We ran r2SCAN+SOC on a MnCo(100) slab in Pmma, no. 51 (5.8 Å thick film) (remark: doubtful: it includes the strain energy of another functional's geometry) and found that its surface energy γ is 2.2 J/m².
We ran rMS-RPBEl on a rutile vanadium dioxide(110) slab (12.8 Å thick film) (remark: doubtful: it includes the strain energy of another functional's geometry) and found that its surface energy γ is 0.1 J/m².
We ran DFT-HSE06 on a SrAu₂ZnGa(100) slab in I4̄m2, no. 119 (12.9 Å thick film) (remark: doubtful: it includes the strain energy of another functional's geometry) and found that its surface energy γ is 0.8 J/m².
We ran r2SCAN+SOC on a Ti₂IrGe₂(100) slab in C2/m, no. 12 (8.7 Å thick film) (remark: doubtful: it includes the strain energy of another functional's geometry) and found that its surface energy γ is 1.8 J/m².
When a NbMoN(100) slab in P4/nmm, no. 129 (10.8 Å thick film) is calculated with DFT (LDA) (remark: doubtful: it includes the strain energy of another functional's geometry), the surface energy γ is 3.4 J/m².
We ran DFT-r2SCAN on the (100) surface of Ni2AuCu in I-4m2 (7.3 Å film) (remark: doubtful) and found that its surface energy γ is 1.8 J/m².
We ran DFT-HSE06 on a Ba₂SnBi₂(100) slab in Cmc2₁, no. 36 (4.7 Å thick film) and found that its surface energy γ is 0.4 J/m².
We ran DFT (LDA) on the (0001) facet of tricopper silicide (Cu₃Si) in P6₃/mmc, no. 194 (4.1 Å thick film) (remark: doubtful: it includes the strain energy of another functional's geometry) and found that its surface energy γ is 1.5 J/m².
We ran DFT-HSE06 on a K₂HSBr(010) slab in P2₁/m, no. 11 (7.2 Å thick film) and found that its surface energy γ is 0.2 J/m².
When a Rb₂KTcO₄(100) slab in I4̄, no. 82 (12.7 Å thick film) is calculated with DFT-PBEsol, the surface energy γ is 0.2 J/m².
When a Fe₅CoPt₄(110) slab in Pmmm, no. 47 (6.5 Å thick film) is calculated with DFT-r2SCAN (remark: doubtful: this method may have relaxed the cell to another structure than the given one), the surface energy γ is 1.9 J/m².
We ran DFT-HSE06 on the (10-10) surface of CaVGe3 in P63/mmc (10.6 Å film) (remark: doubtful: it includes the strain energy of another functional's geometry) and found that its surface energy γ is 0.9 J/m².
We ran DFT-HSE06 on an IrPdCuGa(110) slab in F4̄3m, no. 216 (10.6 Å thick film) (remark: doubtful: it includes the strain energy of another functional's geometry) and found that its surface energy γ is 1.7 J/m².
When the (100) surface of Pt3Pd7 in C2/m (13.7 Å film) is calculated with DFT-HSE06 (remark: doubtful: it includes the strain energy of another functional's geometry), the surface energy γ is 1.8 J/m².
We ran SevenNet-0 (machine-learned potential) on the (001) surface of AlSn4 in Ccce (13.2 Å film) and found that its surface energy γ is 0.3 J/m².
We ran rMS-RPBEl on a ZrNiSi(001) slab in I4/mmm, no. 139 (19.4 Å thick film) and found that its surface energy γ is 1.8 J/m².
We ran EAM (force field) on a Mo₆Ag(010) slab in Fmmm, no. 69 (4.4 Å thick film) and found that its surface energy γ is 1.9 J/m².
We ran HSE03 on the (11-20) surface of Ti4AuInC2 in P-6m2 (7.7 Å film) (remark: doubtful: it includes the strain energy of another functional's geometry) and found that its surface energy γ is 2.2 J/m².
We ran PET-OMat-S (machine-learned potential) on the (100) surface of In4AlP3Sb2 in I-4m2 (6.4 Å film) and found that its surface energy γ is 0.5 J/m².
We ran BLYP on the (100) surface of Sr2FeReO6 in I4/m (11.0 Å film) (remark: doubtful: it includes the strain energy of another functional's geometry) and found that its surface energy γ is 0.9 J/m².
When an Ag₃Te(100) slab in I4/mmm, no. 139 (8.5 Å thick film) is calculated with DFT-HSE06 (remark: doubtful: it includes the strain energy of another functional's geometry), the surface energy γ is 0.5 J/m².
We ran rev-vdW-DF2 on the (110) facet of magnesium germanium nitride (MgGeN₂) in I4̄2d, no. 122 (6.6 Å thick film) (remark: doubtful: it includes the strain energy of another functional's geometry) and found that its surface energy γ is 2.0 J/m².
When a Co₃Ga₂(110) slab in P4/mmm, no. 123 (4.0 Å thick film) is calculated with DFT-HSE06 (remark: doubtful: it includes the strain energy of another functional's geometry), the surface energy γ is 1.0 J/m².
When the (110) surface of Al2AsBi in I-42d (4.3 Å film) is calculated with PET-OMAD-S (machine-learned potential), the surface energy γ is 0.5 J/m².